Simulation summary

Crystal, Case, Theory, Remark, "ΔBE (Si 2p, same atom, with defect minus without) [eV]", Initial-state term of ΔE_B(Si 2p) relative to the same atom in the defect-free model [eV], Final-state contribution to the Si 2p core-level shift relative to the same atom without the defect [eV]
SiO2 on the polar faces of 4H-SiC, Si atom (bonded to 3 C at 1.86 to 1.97 Å; 1.9 Å from the defect's centre; 6.4 Å into the 4H-SiC from the interface at the C face (000-1) of 4H-SiC) at a C vacancy (charge 0; 6.4 Å into the 4H-SiC from the interface at the Si face (0001) of 4H-SiC) in a stack, PBEsol ΔSCF on HSE06 geometries, atoms' shifts narrowly missed their lab check; one small model of the interface; the frozen core made Si's shifts 12% too large in test molecules, -0.42, 0.08, -0.50
amorphous SiO2 on amorphous InGaZnO4 (model 2), Si atom (bonded to 1 F at 1.58 Å and 3 O at 1.62 to 1.64 Å; bonded to the added F; 0.9 Å into the amorphous SiO2 from the interface) at an O vacancy with added 2 F (charge 0; at the interface) in a stack, PBEsol ΔSCF on HSE06 geometries, atoms' shifts narrowly missed their lab check; one small model of the interface; the frozen core made Si's shifts 12% too large in test molecules, 0.55, 0.31, 0.24